Simulation summary

Task: estimate the r²SCAN result for YFeGe$_{2}$ (P2$_{1}$/m, #11).
Answer: Y 4d PDOS at E$_{F}$ (states/eV/Y atom) 0.50, Fe 3d PDOS at E$_{F}$ (states/eV/Fe atom) 0.83, Ge 4s PDOS at E$_{F}$ (states/eV/Ge atom) 0.034 and Ge 4p PDOS at E$_{F}$ (states/eV/Ge atom) 0.22

Q: What does r²SCAN give for Nb6AlSn (Amm2)?
A: The Nb 4d PDOS at E$_{F}$ (states/eV/Nb atom) is 0.57, the Al 3p PDOS at E$_{F}$ (states/eV/Al atom) is 0.26, the Sn 5s PDOS at E$_{F}$ (states/eV/Sn atom) is 0.015 and the Sn 5p PDOS at E$_{F}$ (states/eV/Sn atom) is 0.17.

Q: What does r²SCAN give for Sc$_{2}$AgZn$_{3}$ (Fmmm, #69)?
A: The Sc 3d PDOS at E$_{F}$ (states/eV/Sc atom) is 0.96, the Ag 4d PDOS at E$_{F}$ (states/eV/Ag atom) is 0.052 and the Zn 3d PDOS at E$_{F}$ (states/eV/Zn atom) is 0.011.

Q: What does r²SCAN+rVV10 give for RaCrS$_{2}$ (P4/nmm, #129)?
A: The Ra 6d PDOS at E$_{F}$ (states/eV/Ra atom) is 0.010, the Cr 3d PDOS at E$_{F}$ (states/eV/Cr atom) is 0.25 and the S 3p PDOS at E$_{F}$ (states/eV/S atom) is 0.041.

Q: What does r²SCAN give for Mg5Ni4Cu (P4/mmm)?
A: The Ni 3d PDOS at E$_{F}$ (states/eV/Ni atom) is 0.40 and the Cu 3d PDOS at E$_{F}$ (states/eV/Cu atom) is 0.064.

Q: What does r²SCAN give for La$_{2}$ScPd$_{4}$Ga$_{3}$ (P$\bar{4}$m2, #115)?
A: The La 5d PDOS at E$_{F}$ (states/eV/La atom) is 0.89, the La 4f PDOS at E$_{F}$ (states/eV/La atom) is 0.095, the Sc 3d PDOS at E$_{F}$ (states/eV/Sc atom) is 0.84, the Pd 4d PDOS at E$_{F}$ (states/eV/Pd atom) is 0.27, the Ga 4s PDOS at E$_{F}$ (states/eV/Ga atom) is 0.046 and the Ga 4p PDOS at E$_{F}$ (states/eV/Ga atom) is 0.65.

Q: What does r²SCAN give for CuAgAu$_{2}$ (P4/mmm, #123)?
A: The Cu 3d PDOS at E$_{F}$ (states/eV/Cu atom) is 0.097, the Ag 4d PDOS at E$_{F}$ (states/eV/Ag atom) is 0.039 and the Au 5d PDOS at E$_{F}$ (states/eV/Au atom) is 0.085.

Q: What does r²SCAN give for Cu$_{3}$Au$_{3}$Zn$_{2}$ (Immm, #71)?
A: The Cu 3d PDOS at E$_{F}$ (states/eV/Cu atom) is 0.082, the Au 5d PDOS at E$_{F}$ (states/eV/Au atom) is 0.061 and the Zn 3d PDOS at E$_{F}$ (states/eV/Zn atom) is 0.005.

Q: What does r²SCAN give for La$_{3}$Pd$_{4}$In$_{2}$ (C2/m, #12)?
A: The La 5d PDOS at E$_{F}$ (states/eV/La atom) is 0.81, the La 4f PDOS at E$_{F}$ (states/eV/La atom) is 0.085, the Pd 4d PDOS at E$_{F}$ (states/eV/Pd atom) is 0.22, the In 5s PDOS at E$_{F}$ (states/eV/In atom) is 0.034 and the In 5p PDOS at E$_{F}$ (states/eV/In atom) is 0.71.

Task: estimate the r²SCAN result for Y$_{5}$NiRu$_{4}$ (P4/mmm, #123).
Answer: Y 4d PDOS at E$_{F}$ (states/eV/Y atom) 0.33, Ni 3d PDOS at E$_{F}$ (states/eV/Ni atom) 0.24 and Ru 4d PDOS at E$_{F}$ (states/eV/Ru atom) 0.44

Task: estimate the r²SCAN result for MnCuAu$_{2}$ (Pmmn, #59).
Answer: Mn 3d PDOS at E$_{F}$ (states/eV/Mn atom) 0.38, Cu 3d PDOS at E$_{F}$ (states/eV/Cu atom) 0.083 and Au 5d PDOS at E$_{F}$ (states/eV/Au atom) 0.083

Q: What does r²SCAN give for MgCu2Zn9 (P6/mmm)?
A: The Cu 3d PDOS at E$_{F}$ (states/eV/Cu atom) is 0.045 and the Zn 3d PDOS at E$_{F}$ (states/eV/Zn atom) is 0.005.

Q: What does r²SCAN give for V$_{2}$Ni$_{3}$Rh$_{4}$ (C2/m, #12)?
A: The V 3d PDOS at E$_{F}$ (states/eV/V atom) is 1.08, the Ni 3d PDOS at E$_{F}$ (states/eV/Ni atom) is 1.05 and the Rh 4d PDOS at E$_{F}$ (states/eV/Rh atom) is 0.71.

Task: estimate the r²SCAN+rVV10 result for Y$_{3}$InTe$_{2}$ (Immm, #71).
Answer: Y 4d PDOS at E$_{F}$ (states/eV/Y atom) 0.31, In 5s PDOS at E$_{F}$ (states/eV/In atom) 0.002, In 5p PDOS at E$_{F}$ (states/eV/In atom) 0.27, Te 5s PDOS at E$_{F}$ (states/eV/Te atom) 0.002 and Te 5p PDOS at E$_{F}$ (states/eV/Te atom) 0.037

Q: What does r²SCAN give for MgCrPd$_{6}$ (P4/mmm, #123)?
A: The Cr 3d PDOS at E$_{F}$ (states/eV/Cr atom) is 1.32 and the Pd 4d PDOS at E$_{F}$ (states/eV/Pd atom) is 0.96.

Q: What does r²SCAN give for Ce$_{4}$PaO$_{10}$ (I4/mmm, #139)?
A: The Ce 5d PDOS at E$_{F}$ (states/eV/Ce atom) is 0.025, the Ce 4f PDOS at E$_{F}$ (states/eV/Ce atom) is 2.16, the Pa 6d PDOS at E$_{F}$ (states/eV/Pa atom) is 0.016, the Pa 5f PDOS at E$_{F}$ (states/eV/Pa atom) is 0.11 and the O 2p PDOS at E$_{F}$ (states/eV/O atom) is 0.011.